At the DFT-PBEsol level, PtSb (Fm-3m) shows a bulk modulus of 142 GPa.